Calculated properties

compound & system & theory & remark & pKa (25 °C) \\
\hline
ionization of [Zn(H2O)6]²⁺ in water to H⁺ and the conjugate base [Zn(OH)(H2O)5]⁺ & - & PBE0-D3(BJ)/SMD//B3LYP-D4 with 12 explicit outer waters & the same calculation in ωB97M-V/SMD missed its lab check; the method's mean absolute error on like measurements is 2.2 log units & 5.6 \\
the aqueous equilibrium [AsO2(HO2)2]⁻ + H2O ⇌ [AsO2(HO2)2(OH)]²⁻ + H⁺ & ligand, in any protonation state: peroxide & r²SCAN-D4/SMD//B3LYP-D4 with no outer waters and a literature proton hydration energy & the same calculation in ωB97M-V/SMD missed its lab check; the method's mean absolute error on like measurements is 4.0 log units & 11.8 \\